Computed values

r2SCAN+U gives tetragonal CuMgSiO₄ in P4₂/m a formation energy of -2.37 eV per atom.
r²SCAN gives orthorhombic Mn₂Co₃Al in Cmmm a magnetic moment of 1.72 μB per atom.
r²SCAN predicts that trigonal SrBeO₂ in P3₁21 has a bulk modulus of 129 GPa.
r²SCAN predicts that In4AsS3 in I4/mmm has a density of 5.86 g/cm³, an energy above competing phases of 122 meV/atom, a cohesive energy of 3.17 eV/atom and a states at Fermi level of 0.34 per eV per atom.
r2SCAN+U predicts that orthorhombic KV(HPO₃)₂ in Cmc2₁ (remark: the magnetic order is undecided) has a largest atomic moment of 1.56 μB, a magnetisation of 0.15 T and a lead of parallel spins over the best other order of -1 meV per magnetic atom.
r²SCAN predicts that trigonal TiMo₃Sn₂ in P3m1 (remark: the magnetic order is undecided) has a largest atomic moment of 0.71 μB, a magnetisation of 0.02 T, a size of the spin polarisation at Fermi level of 11 % and a lead of parallel spins over the best other order of 0.0 meV per magnetic atom.
r²SCAN gives orthorhombic MnPtCu in Pmm2 (remark: the magnetic order is undecided) a largest atomic moment of 4.02 μB, a magnetisation of 0.00 T, a size of the spin polarisation at Fermi level of 0.00 % and a lead of parallel spins over the best other order of -180 meV per magnetic atom.
r2SCAN+rVV10 predicts that hexagonal CoRhBi in P6₃/mmc has a density of 13.07 g/cm³, an energy above competing phases of 467 meV/atom, a cohesive energy of 4.12 eV/atom and a states at Fermi level of 0.77 per eV per atom.
r²SCAN gives tetragonal YFeIr in P4₁22 a magnetic moment of 0.88 μB per atom.
r²SCAN predicts that tetragonal VFe₂Ir in P4/mmm has a shear modulus of 71 GPa and a Young's modulus of 190 GPa.
HSE predicts that monoclinic ThVO₄ in P2₁/c (remark: the magnetic order is undecided) has a magnetic moment of 0.17 μB per atom.
r²SCAN predicts that tetragonal VMn₄B₃ in I4/mcm has a volume of 9.4 Å³ per atom.
r2SCAN+U gives Fe4Mo2O9 in P-1 a gain of the lowest order found, collinear or not, over the try's own of 2.2 meV per magnetic atom, a gain of a non-collinear order with the crystal held of 0.0 meV per magnetic atom, an angle between the nearest spins that lie on no one line of 147 °, a gain of a non-collinear order over the lowest collinear one of 2.2 meV per magnetic atom, a gain of a non-coplanar order over the lowest flat or collinear one of 0.0 meV per magnetic atom and a lead of the lowest order, collinear or not, over parallel spins of 253 meV per magnetic atom.
GGA-PBEsol predicts that tetragonal VPd₅Se in P4/mmm has a volume of 15.5 Å³ per atom.
PET-OMat, harmonic, on a structure that the potential relaxed and DFT didn't gives trigonal Mg₅CrAs₄ in P3̄m1 a lowest optical phonon at Γ (negative if imaginary) by a learned potential of 4 cm⁻¹, a highest phonon at Γ without the LO shift by a learned potential of 287 cm⁻¹, a lowest phonon among the waves that double the cell (negative if imaginary) by a learned potential of -2 cm⁻¹ and a top of the phonon spectrum by a learned potential of 341 cm⁻¹.
r2SCAN+rVV10 predicts that orthorhombic Ag₂TaNbTe₅ in Cmc2₁ (remark: the magnetic order is undecided) has a magnetic moment of 0.03 μB per atom.
r2SCAN+U gives Li5Fe3O8 in C222 a density of 4.00 g/cm³ and an energy above competing phases of -1 meV/atom.
r2SCAN+DMFT at 600 K with a fixed double counting, paramagnetic predicts that orthorhombic SmGdCrNiSi₄ in Pmmn (remark: 4f levels left out; 4f moments left out) has a paramagnet's gap by DMFT of 0.0 eV, an instantaneous local moment by DMFT of 2.72 μB and a lasting local moment by DMFT of 1.94 μB.
r2SCAN+rVV10 predicts that tetragonal Ga₂GeSb in I4̄2d has a density of 5.45 g/cm³, an energy above competing phases of 92 meV/atom, a cohesive energy of 3.24 eV/atom and a states at Fermi level of 0.48 per eV per atom.
r2SCAN+rVV10 predicts that rhombohedral tin sesquiselenide in R3̄m has a density of 6.04 g/cm³, an energy above competing phases of 27 meV/atom, a cohesive energy of 3.41 eV/atom and a states at Fermi level of 0.30 per eV per atom.
r2SCAN+rVV10 gives Bi2IrVTe6 in P3 (remark: the magnetic order is undecided) a largest atomic moment of 2.72 μB, a magnetisation of 0.02 T, a size of the spin polarisation at Fermi level of 15 % and a lead of parallel spins over the best other order of 0.0 meV per magnetic atom.
r²SCAN gives cubic ScCuSn in F4̄3m a bulk modulus of 94 GPa.
r²SCAN gives orthorhombic Mn₃CoNiB₅ in Cmcm a bulk modulus of 233 GPa.
HSE gives Li3Fe(O2)3 in P6322 a formation energy of -1.02 eV per atom.